Simulation summary

1. Ag$_{2}$InF$_{5}$ (#63), (010)-plane biaxial strain: +1%: GW (G0W0@HSE06) theoretical band gap 4.65 eV
2. Lu$_{2}$SbTe (#227): PBEsol volume 26.9 Å³ per atom
3. SrLa2SnO6 (R-3): PBEsol elastic Debye temperature 369.4 K
4. CrMoB2 (Amm2): SevenNet-0 (machine-learned potential) formation energy -0.58 eV per atom
5. MnIrCoSn (#216): TPSS density of states within about 0.2 eV of the Fermi level 0.281 states/eV per atom, mean Fermi velocity 5.979 10⁵ m/s, spin polarisation near the Fermi level 83.99 %, largest spin moment on one atom 3.418 μB
6. Cs$_{2}$RbTl$_{3}$I$_{6}$ (#12): PET-OMAD-S (machine-learned potential) bulk modulus 14 GPa
7. BaCdSeTe (R3m): HSE06 density 5.879 g/cm³, mean distance to the nearest neighbour 3.068 Å, lattice constant a 4.545 Å, lattice constant c 21.61 Å, mean distance from the Cd site to its 6 nearest neighbours 3.037 Å
8. SrO$_{4}$ (#10), keeping the CaO$_{4}$ lattice: r²SCAN+D3(BJ) reflectance at 589 nm 14.76 %, refractive index at 589 nm 0.457, extinction coefficient at 589 nm 0.147, refractive index at 193 nm 1.916, extinction coefficient at 193 nm 0.253